Calculations on monolayer Bi₂Se₃ supported on Ru(0001) with r2SCAN+rVV10 with HSE06 band edges (remark: this method failed a lab check: a barrier's change between two contacts, against spectra) yield an EF − Ev at the interface of 1.765 eV.